Computed values

HSE06 gives Ca on Al's site next to N on O's site in α-Al2O3 (space group R-3c) (charge -1, spin 1/2, about C1 symmetry, nucleus: O with 4 Al at 1.85 to 1.97 Å, 2.63 Å from the atom with the most spin) a principal ¹⁷O hyperfine value (smallest in size) of -6.96 MHz, a principal ¹⁷O hyperfine value (middle in size) of -6.98 MHz, a principal ¹⁷O hyperfine value (largest in size) of -19.5 MHz and a core-polarization part of the isotropic ¹⁷O hyperfine coupling of 3.01 MHz. HSE06 predicts that Hf on La's site next to a vacancy of La in hexagonal La2O3 (space group P-3m1) (charge -1, spin 1/2, about C1 symmetry, nucleus: O with 1 Hf at 2.09 Å, 1 O at 2.20 Å and 2 La at 2.41 to 2.56 Å, part of the defect, 2.2 Å from the atom with the most spin) (remark: this charge is never the stable one; not fully relaxed) has a principal ¹⁷O hyperfine value (smallest in size) of 2.87 MHz, a principal ¹⁷O hyperfine value (middle in size) of 4.22 MHz, a principal ¹⁷O hyperfine value (largest in size) of -215 MHz and a core-polarization part of the isotropic ¹⁷O hyperfine coupling of 63.3 MHz. HSE06 predicts that a Ga–vacancy defect pair (Ga_Hf–V_O) in HfZrO4 (space group #7) (polar orthorhombic phase, Hf and Zr in alternate (001) planes, charge 0, spin 1/2, on the O site with 2 Hf and 1 Zr at a mean 2.11 Å, about C1 symmetry, nucleus: O with 1 Ga at 1.99 Å and 2 Zr at 2.01 to 2.13 Å, 1.99 Å from the atom with the most spin) (remark: this charge is never the stable one) has a principal ¹⁷O hyperfine value (smallest in size) of -23.1 MHz, a principal ¹⁷O hyperfine value (middle in size) of -23.2 MHz, a principal ¹⁷O hyperfine value (largest in size) of -41.6 MHz and a core-polarization part of the isotropic ¹⁷O hyperfine coupling of 4.61 MHz. HSE06 gives a Cu atom occupying a Ge lattice site in argutite (GeO2) (charge -2, spin 1/2, about C2h symmetry, nucleus: O with 2 Ge at 1.79 Å and 1 Cu at 2.05 Å, 2.05 Å from the atom with the most spin, mean of 2 alike) a principal ¹⁷O hyperfine value (smallest in size) of -0.47 MHz, a principal ¹⁷O hyperfine value (middle in size) of -0.66 MHz, a principal ¹⁷O hyperfine value (largest in size) of -5.72 MHz and a core-polarization part of the isotropic ¹⁷O hyperfine coupling of 0.61 MHz. HSE06 predicts that a Tc atom occupying a Mg lattice site in MgO (charge +2, spin 3/2, about Oh symmetry, nucleus: O with 1 Tc at 2.02 Å and 5 Mg at 2.15 to 2.24 Å, 2.02 Å from the atom with the most spin, mean of 6 alike) has a principal ¹⁷O hyperfine value (smallest in size) of 4.52 MHz, a principal ¹⁷O hyperfine value (middle in size) of -4.73 MHz, a principal ¹⁷O hyperfine value (largest in size) of -4.73 MHz and a core-polarization part of the isotropic ¹⁷O hyperfine coupling of 3.38 MHz. HSE06 predicts that a Mg–Ti defect pair (Mg_Zr–Ti_Zr) in monoclinic ZrO2 (charge -1, spin 1/2, about C1 symmetry, nucleus: O with 3 Zr at 2.06 to 2.22 Å, 2.62 Å from the atom with the most spin) (remark: this charge is never the stable one) has a principal ¹⁷O hyperfine value (smallest in size) of -3.52 MHz, a principal ¹⁷O hyperfine value (middle in size) of -3.97 MHz, a principal ¹⁷O hyperfine value (largest in size) of -38.1 MHz and a core-polarization part of the isotropic ¹⁷O hyperfine coupling of 9.62 MHz. HSE06 predicts that Te on O's site in monoclinic HfO2 (space group P21/c) (charge +1, spin 1/2, on the O site with 3 Hf at a mean 2.08 Å, about C1 symmetry, nucleus: O with 4 Hf at 2.08 to 2.33 Å, 2.84 Å from the atom with the most spin) (remark: this charge is never the stable one) has a principal ¹⁷O hyperfine value (smallest in size) of -7.44 MHz, a principal ¹⁷O hyperfine value (middle in size) of -7.53 MHz, a principal ¹⁷O hyperfine value (largest in size) of -13.9 MHz and a core-polarization part of the isotropic ¹⁷O hyperfine coupling of 1.52 MHz. HSE06 predicts that a F–Hf defect pair (F_O–Hf_Si) in α-quartz SiO2 (space group #154) (charge 0, spin 1/2, about C1 symmetry, nucleus: O with 2 Si at 1.62 Å, 1.62 Å from the atom with the most spin, the higher in isotropic coupling's size of 2 such) (remark: this charge is never the stable one) has a principal ¹⁷O hyperfine value (smallest in size) of -50.4 MHz, a principal ¹⁷O hyperfine value (middle in size) of -51.5 MHz, a principal ¹⁷O hyperfine value (largest in size) of -102 MHz and a core-polarization part of the isotropic ¹⁷O hyperfine coupling of 12.8 MHz.